DFT results

Q: What does r²SCAN with HSE06 band edges give for interstitial phosphorus in monoclinic ordered Sc0.125Al0.875N (Cm) (ordered alloy) (remark: a lower state may be missing)?
A: The ZPL of the conduction-band-to-defect transition (initial charge state +1) is 3.00 eV, the reorganization energy for electron capture by the q = +1 defect is 0.69 eV, the average vibrational quantum for electron capture by a centre of charge +1 is 88 meV, the lower limit of the Huang-Rhys parameter for electron capture at q = +1 is 7.9, the classical CC-diagram barrier to nonradiative electron trapping by a defect of charge +1 is 1.92 eV and the free-to-bound emission linewidth at 300 K (electron capture in charge state +1) is 0.60 eV.

Task: estimate the r²SCAN with HSE06 band edges result for interstitial manganese in orthorhombic Si2CN4 (Aea2) (remark: a lower state may be missing).
Answer: ZPL (h⁺ capture at q = 0) 3.18 eV, relaxation energy for hole capture in charge state 0 1.90 eV, mean energy of the phonons coupled to hole capture by a centre of charge 0 75 meV, lower limit of the Huang-Rhys parameter for hole capture at q = 0 25.3, classical energy barrier for hole capture by multiphonon emission at charge 0 0.22 eV and PL band width W(300 K) for hole capture by the 0 state 0.94 eV